Calculated properties

Task: estimate the optPBE-vdW result for Si6C4SnGe (Cm).
Answer: volume per atom 15.3 Å³ per atom

Q: What does PET-OMat-S (machine-learned potential) give for In₃NAs₂ (P3m1)?
A: The volume per atom is 24.8 Å³ per atom.

Task: estimate the r2SCAN+SOC result for ordered LaYP₀.₅Sb₀.₅Bi (P2/m).
Answer: volume per atom 31.4 Å³ per atom

Task: estimate the DFT (PBEsol) result for Hg7Se2Te5 (R3m).
Answer: volume per atom 32.8 Å³ per atom

Q: What does SOGGA give for CdGa₄P₄Te (R3m)?
A: The volume per atom is 22.1 Å³ per atom.

Q: What does HSE06+D3(BJ) give for ZnSbS₃ (C2/m) (remark: doubtful: it relaxed to a cell whose proportions differ from the given one's by over 8%)?
A: The volume per atom is 21.4 Å³ per atom.

Q: What does r2SCAN meta-GGA give for Pd2CuIn (I4/mmm)?
A: The volume per atom is 15.2 Å³ per atom.

Q: What does PET-MAD-S 1.6 (machine-learned potential) give for AgHg₂BSe₃S (Pmn2₁)?
A: The volume per atom is 23.3 Å³ per atom.

Task: estimate the HSE06 hybrid DFT result for Cd₂InBiO₆ (R3).
Answer: volume per atom 13.2 Å³ per atom

Q: What does Stillinger-Weber (force field) give for Cd₂HgSe₂S (Cm)?
A: The volume per atom is 26.8 Å³ per atom.

Task: estimate the mBEEF result for ordered Na₀.₅Li₀.₅TaS₂ (P-3m1) (-1.5% biaxial strain in the (0001) plane).
Answer: volume per atom 16.0 Å³ per atom

Task: estimate the DFT (PBEsol) result for Ag2SnPbBr6 (Cm).
Answer: volume per atom 34.9 Å³ per atom

Task: estimate the r2SCAN meta-GGA result for Li₂ZnGeTe₄ (I-42m).
Answer: volume per atom 29.5 Å³ per atom

Task: estimate the PET-MAD-S 1.6 (machine-learned potential) result for zincblende magnesium selenide (+1.5% biaxial strain in the (111) plane).
Answer: volume per atom 26.9 Å³ per atom

Task: estimate the r2SCAN+SOC result for SrZrF₆ (strontium hexafluorozirconate) (Fm-3m).
Answer: volume per atom 21.8 Å³ per atom

Task: estimate the r2SCAN+D4 result for In₂Ga₂NAs₃ (Cm).
Answer: volume per atom 21.7 Å³ per atom